## interstitial W in organosilicate glass (SiCOH) where methyl groups number one-third of the Si atoms, charge state q = +2, electron chemical potential at midgap, average over the cells' most stable sites
DD-PBE0 on r²SCAN geometries results
remark: not checked against measurements; the glass is a bond-switching model
formation energy with μ_W set to the energy of an isolated W atom: -1.12 eV

## cubic zirconium(IV) carbide (Fm$\bar{3}$m, No. 225), zirconium-site yttrium, chemical potentials bounded by the elemental phases or spontaneous vacancy formation, competing compounds not considered
RPBE on r²SCAN geometries results
remark: not checked against measurements
heat of solution of bulk yttrium at the Zr-rich limit: 0.80 eV
heat of solution of bulk yttrium at the C-rich limit: -0.07 eV

## VSi2 (P6222), S trapped at a vacancy of V, S next to 6 Si and 1 V, including the vacancy's formation, S taken from S2 gas, removed V referred to the pure element
RPBE on rescaled r²SCAN geometries results
remark: not checked against measurements
energy of solution ΔE$_{sol}$ (ZPE not included): 4.21 eV
dissolution energy with r2SCAN zero-point correction: 4.25 eV

## hexagonal molybdenum monophosphide (P$\bar{6}$m2, No. 187), zinc interstitial defect
DFT (r2SCAN) results
remark: not checked against measurements
solution energy of Zn relative to bulk Zn: 4.48 eV